Calculated properties

According to r2SCAN, an O atom (bonded to 1 In, 1 Ga and 1 Zn; 3.37 Å from the defect) at an O vacancy (charge 0; the missing O was bonded to 1 In and 3 Zn; nearest metals Zn at 1.8 Å, In at 1.9 Å, Zn at 2.3 Å and Zn at 2.7 Å) in a-InGaZnO₄ (low density, 5.24 g/cc) (remark: such values missed their lab check; a learned potential made the glass) has a quadrupole coupling C_Q of ¹⁷O of 5.41 MHz and a field-gradient asymmetry η of 0.29.